| crystal | case | method | remark | ΔEB(Ga 1s, initial state) with respect to the pristine-film Ga average [eV] | initial-state contribution to the Ga 1s binding energy shift, referenced to the same atom with no defect present [eV] |
|---|---|---|---|---|---|
| gallium zinc oxide (amorphous, 1 Ga per 2 Zn) | Ga atom (with a share of the trapped electrons; neighbours O at 1.89, 1.96 and 1.97 Å; nearest metal Zn at 2.41 Å; 5.71 Å from the defect) at interstitial H (charge -1; as a hydroxyl; nearest metals Zn at 2.2 Å, Zn at 2.4 Å, Zn at 2.4 Å, Zn at 2.5 Å and Zn at 2.6 Å) | r2SCAN | not checked against measurements; a learned potential made the glass; metals trap two of the electrons, and in HSE06 such forms are almost never as stable as charge +1; includes a lasting rearrangement of the glass; without the cell's charged background, about 0.2 eV higher per unit of positive charge; with the core hole its sign may differ | -0.06 | -0.55 |
| indium gallium oxide (amorphous, 1 In per 5 Ga) | Ga atom (bonded to 4 O; 3.73 Å from the defect) at an O vacancy with one H 4.1 Å away (charge +1; as H on metal; the missing O was bonded to 3 Ga; the metals nearest to the vacant site are Ga at 2.2 Å, Ga at 2.6 Å, Ga at 2.9 Å, Ga at 3.1 Å and Ga at 3.1 Å) | r2SCAN | not checked against measurements; a learned potential made the glass; without the cell's charged background, about 0.2 eV higher per unit of positive charge; with the core hole its sign may differ | -0.06 | 0.06 |
| gallium zinc oxide (amorphous, 5 Ga per 1 Zn) | Ga atom (bonded to 4 O; 2.86 Å from the defect) at interstitial H (charge +1; as a hydroxyl; nearest metals Ga at 2.4 Å, Zn at 2.5 Å, Zn at 2.5 Å, Ga at 2.6 Å and Ga at 2.8 Å) | r2SCAN | not checked against measurements; a learned potential made the glass; without the cell's charged background, about 0.2 eV higher per unit of positive charge; with the core hole its sign may differ | 0.26 | 0.18 |
| amorphous In-Ga-Zn oxide (In:Ga:Zn = 3:1:1) | Ga atom (bonded to 4 O; 3.54 Å from the defect) at an O vacancy holding one H (charge -1; as H on metal; the missing O was bonded to 2 In and 2 Zn; nearest metals Zn at 1.7 Å, Zn at 1.9 Å, In at 2.4 Å, Zn at 2.5 Å and Ga at 3.2 Å) | r2SCAN | not checked against measurements; a learned potential made the glass; it may ionize in a larger cell; metals trap two of the electrons, and in HSE06 such forms are almost never as stable as charge +1; includes a lasting rearrangement of the glass; without the cell's charged background, about 0.2 eV higher per unit of positive charge; with the core hole its sign may differ | 0.08 | 0.07 |